DFT results

We ran harmonic transition-state theory on optB88-vdW//rev-vdW-DF2 on the reaction chain-C6* → CCCC* + C2* on Ru(10-15) (chain-C6: a chain of bare carbon atoms) (remark: the same calculation in rev-vdW-DF2 missed its lab check on barriers) and found that its log10(k_1/s⁻¹), forward step, T = 200 °C is 3.8, its log10(k_1/s⁻¹), forward step, T = 300 °C is 5.5, its log10(k_1/s⁻¹), forward step, T = 400 °C is 6.6 and its log10 of the reverse rate constant in s⁻¹ at 300 °C, per site at unit coverages is -2.0.

When the reaction cyclo[CH2CH2CH2CH2CH2CH2]* → cyclo[CH2CH2CH2CH2CH2CH]* + H* on Rh(111) is calculated with harmonic transition-state theory on optB88-vdW//rev-vdW-DF2 (remark: the same calculation in rev-vdW-DF2 missed its lab check on barriers), the log10(k_1/s⁻¹), forward step, T = 200 °C is 6.0, the log10(k_1/s⁻¹), forward step, T = 300 °C is 7.2, the log10(k_1/s⁻¹), forward step, T = 400 °C is 8.0, the log10 of the reverse rate constant in s⁻¹ at 300 °C, per site at unit coverages is 7.9 and the log10 of the reactive sticking coefficient at 300 °C is -0.9.

When the reaction MoF* → Mo* + F* on Mo(321) precovered with 5.4 F per nm² (1.11 nm² cell) is calculated with harmonic transition-state theory on RPBE//rev-vdW-DF2 (remark: the layer rearranges into a higher form than its reference, and a lower one may exist; may be too fast, as any rise to the separated fragments isn't counted), the log10(k_1/s⁻¹), forward step, T = 200 °C is 3.2, the log10(k_1/s⁻¹), forward step, T = 300 °C is 4.7 and the log10(k_1/s⁻¹), forward step, T = 400 °C is 5.9.